Calculated properties

formula	system	theory	remark	result
SiH4 adsorbed on Mo(111)	-	rev-vdW-DF2	this method missed its lab check; some starts fell apart, so it may be short-lived	E_ads (negative if bound) -1.35 eV
AlCl3 on the fluorinated α-Al2O3 (0001) face with 5.1 on-top F and 5.1 bridging F per square nanometre	coverage 0.73 per nm², intact	RPBE-D3//r2SCAN+rVV10	not checked against measurements; counts from the monomer, though the vapour can be largely dimers	adsorption energy E_ads (negative = exothermic) -1.21 eV
hexafluorobutadiene adsorbed on dried amorphous SiO2, with strained, exposed Si and 1.4 free OH per nm²	coverage 0.69 per nm², intact	RPBE-D3//r2SCAN+rVV10	the same calculation in r2SCAN+rVV10 missed its lab check; one small patch, and a learned potential made the glass; the surface is metastable, as it has a lower form; at best metastable, as a reacted form is lower in r2SCAN+rVV10	adsorption energy E_ads (negative = exothermic) -0.23 eV
NiCp2 adsorbed on bare C54-TiSi2(001)	coverage 0.64 per nm², intact	r2SCAN+rVV10	not checked against measurements; partly dissociated, with a bond stretched by over 18%; the thin slab distorts; the surface is metastable, as it has a lower form; a bond of the surface opens	adsorption energy E_ads (negative = exothermic) -3.37 eV